Simulation summary

r²SCAN run on cubic tungsten [Im-3m, cubic], substitutional Sc solute on the W site at a coherent (112) twin boundary (remark: not checked against measurements) finished: ΔE_seg (site adjacent to the fault plane, nearest position, negative = segregation favored) = -0.040 eV
ωB97M-V//ωB97X-D3(BJ) run on gas-phase abstraction Ir(EtCp)(chd) + OH → Ir(cyclo[CH2CHCHCHCHCH])(EtCp) + H2O, chd: 1,3-cyclohexadiene (remark: this method missed its lab check on activation energies; part of the path wasn't followed, so the barrier may be higher) finished: activation enthalpy at 298 K relative to the separated reactants on the doublet surface = -29.3 kJ/mol
DD-RSH-CAM run on B-Ta2O5 [C2/c], Zr on Ta's site (remark: this method missed its lab check) finished: highest stable charge q = 1 e, lowest thermodynamically stable charge state = -1 e
RPBE run on Co segregant at the Ti-terminated Ir(111)/TiN(111) coincidence interface, one impurity atom per 1.02 nm², near-coincidence match of 16:13 surface cells, in-plane rotation 13.9°, misfit accommodated by straining TiN 0.8% and 0.8% (remark: the same calculation in r2SCAN missed its lab check; an idealized interface, with no sites tried inside the TiN; the conductor would break within itself first) finished: Rice-Wang ΔW_sep per solute, solute retained on the cleaved TiN surface (< 0 embrittling) = 0.50 eV
HSE run on ferroelectric orthorhombic hafnium oxide, interstitial cobalt atom (Co_i), most stable configuration on the diffusion path (remark: the supercell may bias an open shell's anisotropy; not checked against measurements) finished: minimum eigenvalue of the elastic dipole tensor P(q = +3), electron chemical potential at the VBM (positive for a defect that expands the host) = 11.5 eV, intermediate principal value of the force dipole tensor (elastic dipole, positive for dilation of the crystal) in the +3 charge state, EF at the valence band top = 16.5 eV, largest principal value of the elastic dipole tensor in charge state +3 with the Fermi level at the VBM (positive for lattice expansion) = 39.2 eV
PBEsol on r2SCAN geometries run on Mo(110)/a-SiO2/Mo(110) (+1.8 O/nm²), mean line of the regular Mo atoms inside the electrode in a stack (remark: one small model of the interface; the stack has a lower, rebuilt form) finished: SD of the initial-state Mo 3d CLS over atomic sites = 0.02 eV
r²SCAN run on amorphous InGaZnO4, O atom (bonded to 1 In and 3 Zn; 2.66 Å from the defect) at an O vacancy holding two H (charge +2; as one H on metal and a hydroxyl; the missing O was bonded to 1 Ga and 3 Zn; nearest metals Zn at 1.8 Å, Zn at 1.9 Å, Zn at 2.7 Å, Ga at 3.1 Å and In at 3.4 Å) (remark: not checked against measurements; a learned potential made the glass; without the cell's charged background, about 0.2 eV higher per unit of positive charge; with the core hole its sign may differ) finished: initial-state O 1s core-level binding energy shift relative to the O average in the defect-free film = 0.43 eV, O 1s binding energy shift without final-state effects, relative to the same atom in the absence of the defect = 0.35 eV
r2SCAN+rVV10 run on SiH4 on Si-H-terminated α-cristobalite SiO2(101) (4.9 Si-H per nm²), non-dissociative adsorption, θ = 0.61 nm⁻² finished: net charge of the adsorbed species by Bader partitioning = 0.01 e, E_vac(after adsorption) − E_vac(before adsorption) = 0.02 eV
r²SCAN run on cubic silicon [Fd-3m, cubic], compression ∥ [100], all other σij = 0 finished: interatomic distance of the Si-Si neighbours stretched most by the load at 22% strain in compression = 2.337 angstrom, interatomic distance of the Si-Si neighbours stretched most by the load at 24% strain in compression = 2.340 angstrom, interatomic distance of the Si-Si neighbours stretched most by the load at 26% strain in compression = 2.345 angstrom
r²SCAN run on a-InGaO (In:Ga = 3:1), O atom (bonded to 2 In and 2 Ga; to 3 In and 1 Ga without the defect; 2.39 Å from the defect) at interstitial H (charge -1; as H on metal; nearest metals In at 1.7 Å, Ga at 2.3 Å, In at 3.0 Å, Ga at 3.2 Å and Ga at 3.2 Å) (remark: such values missed their lab check; a learned potential made the glass; the structure isn't a minimum in HSE06; usually not the lowest form at this charge; includes a lasting rearrangement of the glass) finished: ¹⁷O quadrupolar coupling constant C_Q = -1.99 MHz, quadrupolar asymmetry parameter ηQ = 0.55
rev-vdW-DF2 run on adsorbate-free Mo(110) surface, ordered monolayer of the carboxylic acid C9H18O2 (R-COOH → RCOO* + ½ H2, R = octyl), 4.77 molecules/nm², 1 per cell (remark: not checked against measurements; a carboxylate has bent over, and binds through its carbon too) finished: energy of reaction per attached molecule starting from the unfunctionalised substrate and the gas (negative if downhill) = -2.90 eV, SAM formation energy per area vs the unfunctionalized surface and gas-phase precursor (favorable when negative) = -13.8 eV/nm²
r²SCAN run on 4H-silicon carbide [P63mc, hexagonal], complex of an interstitial oxygen atom and a substitutional arsenic impurity at the silicon site (O_i–As_Si), 4H polytype, charge +1, C1 symmetry, local vibrational mode: the only one, an asymmetric C-O-Si stretch finished: fractional contribution of the defect's oxygen atom to the kinetic energy of the mode = 0.60, fractional contribution to the mode kinetic energy from a C neighbour 1.38 Å away from the O of the defect = 0.34, fractional contribution to the mode kinetic energy from a Si neighbour 1.60 Å away from the O of the defect = 0.04, vibration angle of the defect's O atom with respect to the c-axis = 9 °
r2SCAN+rVV10 run on clean (111) surface of Pt, reaction SiMe3* → SiMe2* + Me* (further dissociation; following SiMe3(NMe2) → SiMe3* + NMe2*; the grafted Si is bonded to one Pt of the surface), 1.07 nm² surface cell (remark: not checked against measurements; its electronic state is in doubt; the initial surface has a lower form) finished: ΔE_rxn = 0.08 eV, reaction energy to the product, at the best site found = -0.58 eV
RPBE on r2SCAN geometries run on cubic hafnium nitride [Fm-3m, cubic], substitutional platinum impurity at the hafnium site (Pt_Hf) (remark: not checked against measurements) finished: E_sol(Pt), μ_Pt = E_bulk(Pt), μ_Hf = E_bulk(Hf) = 4.37 eV
DD-RSH-CAM run on rutile TiO2 [P42/mnm], interstitial Ni (remark: a lower state may be missing; this method missed its lab check on levels) finished: emission FWHM at 300 K for electron capture in charge state +3 = 0.78 eV
ωB97M-V/SMD//B3LYP-D4 with no outer waters run on aqueous species Sn(H2PO4)(H2O)4⁺, roughly square pyramidal, singlet, ligand bound by 1 phosphoryl O, protonated at phosphoryl O ×2; ligand, in any protonation state: phosphate finished: intrinsic atomic orbital partial charge on tin = 1.20 e, total IAO charge on coordinated H2PO4 = -0.61 e, average intrinsic atomic orbital (IAO) charge per coordinated water molecule = 0.10 e, partial charge on the most positive H atom from intrinsic atomic orbital analysis = 0.442 e